LDA predicts that Mn3 Pb2 Sc1 in #164 (remark: not the ground state) has a net moment of 0.94 μB/atom.
PBEsol+D4 gives As4 B1 Ga1 In2 in #25 an elastic Debye temperature of 299.6 K.
HSE06 gives Ni1 Ta1 in #129 a bulk modulus of 230 GPa.
r2SCAN predicts that Ag1 I6 In1 Na1 Y1 in #146 (+1% biaxial strain in the (0001) plane) has an energy relative to the unstrained cell of 0.552 meV/atom and a mean in-plane stress, positive in tension of 0.223 GPa.
MACE-MPA-0 (machine-learned potential) gives CaNiSn3 in I4mm a lowest optical phonon at the zone centre (negative if imaginary) of 49.21 cm⁻¹.
PET-OMat-S (machine-learned potential) predicts that BaSiN2 in I-42d (+2.4% biaxial strain in the (110) plane) has an energy relative to the unstrained cell of 7.227 meV/atom and a mean in-plane stress, positive in tension of 3.158 GPa.
rVV10 predicts that GeSi10C in P3m1 has a volume of 19.3 Å³/atom.
PBEsol predicts that ZrNbV4 in F-43m (-1% uniaxial strain along [111]) has a volume of 15.3 Å³/atom.
r2SCAN predicts that Sr2LaFeO6 in Fm-3m (remark: not the ground state) has a largest spin moment on one atom of 2.569 μB.
r2SCAN predicts that Be4 O1 Te3 in #215 has a density of 5.094 g/cm³, a mean distance to the nearest neighbour of 2.047 Å, a lattice constant a of 5.214 Å, a mean distance from Te to its 4 nearest neighbours of 2.445 Å and a mean distance from O to its 4 nearest neighbours of 1.807 Å.
PBEsol predicts that Al4 As1 Sb3 in #156 has a volume of 27.7 Å³/atom.
r2SCAN predicts that Cd2 Rb2 S4 Sr1 in #12 (+2% biaxial strain in the (001) plane) has a calculated band gap of 2.08 eV.
PET-OMAD-S (machine-learned potential) predicts that Cd1 Hg1 S1 Te1 in #156 has a lowest optical phonon at the zone centre (negative if imaginary) of 17.09 cm⁻¹.
HSE06 gives Ba2 Cl1 Ga1 O3 in #129 (on the lattice of Ba2ScO3Cl) a calculated band gap of 3.06 eV.
PET-OMat-S (machine-learned potential) gives Au2In2CuSb in R3m an energy of formation of -0.07 eV/atom.
BEEF-vdW predicts that RbHS in Cmcm (at 3 GPa, started as Cmcm) has a calculated band gap of 3.44 eV.
HISS gives CuNiGe3O8 in Cm (-1.5% biaxial strain in the (100) plane) a largest spin moment on one atom of 1.757 μB, an energy relative to the unstrained cell of 7.147 meV/atom and a mean in-plane stress, positive in tension of -7.681 GPa.
r2SCAN gives Cd4 Pb1 S5 in #139 a volume of 21.6 Å³/atom.
RPA@r²SCAN predicts that B2 Pb1 S4 in #97 has an energy of formation of -0.66 eV/atom.
PET-OMAD-S (machine-learned potential) predicts that InBiTe2 in R3m has a shear modulus (Hill average) of 11.53 GPa, a Young's modulus (Hill average) of 30.50 GPa, an elastic constant C11 of 36.21 GPa, an elastic constant C12 of 20.43 GPa, an elastic constant C13 of 24.79 GPa and an elastic constant C33 of 50.48 GPa.
PBEsol gives Ge3P4 in P31c a volume of 21.5 Å³/atom.
r2SCAN predicts that Cs3 Rb5 Se4 in #6 (on the lattice of Cs3Rb5Te4) has a calculated smallest direct gap of 1.869 eV.
r²SCAN+D3(BJ) gives CdI2-type HfS₂ a lowest optical phonon at the zone centre (negative if imaginary) of 159.4 cm⁻¹, a mean lattice thermal conductivity at 300 K of 14.34 W/(m K), a lattice thermal conductivity across the c axis at 300 K of 20.08 W/(m K), a lattice thermal conductivity along the c axis at 300 K of 2.867 W/(m K) and a mean lattice thermal conductivity at 300 K with a single isotope of each element of 14.45 W/(m K).
r²SCAN+SOC gives Sn2GeSi in P3m1 a volume of 28.0 Å³/atom.
r2SCAN gives Hf2ZrVN2 in Pm a phonon-limited resistivity at 300 K of 45.3 μΩ cm.
vdW-DF3-opt2 gives Ba1 Cu1 In1 Zn1 in #160 a density of states within about 0.2 eV of the Fermi level of 0.689 states/eV per atom and a mean Fermi velocity of 4.247 10⁵ m/s.
PBEsol predicts that I1 N3 Na2 in #127 has a mean electronic relative permittivity of 3.297, a long-wavelength refractive index (mean over directions) of 1.816 and a birefringence (extraordinary less ordinary index) of -0.212.
PBEsol gives As1 Au1 Ba2 in #225 (on the lattice of Ba2AuSb) (remark: without LO-TO splitting) a top optical phonon of 84 cm-1.
GAM gives La2 P1 Sb1 in #166 a density of states within about 0.4 eV of the Fermi level of 0.333 states/eV per atom.
GFN1-xTB (tight binding) gives Be1 Cl4 Cu2 in #121 a mean electron mass of 0.39 m_e.
DD-r²SCANH gives KTaO3 in Pm-3m (-1% uniaxial strain along [111]) a calculated band gap of 4.17 eV. As measured, unstrained KTaO3 (perovskite, Pm-3m) has a band gap of 3.5 eV.
HSE06+D3(BJ) gives N9 Sb1 in #148 (at 4 GPa) a volume of 12.5 Å³/atom.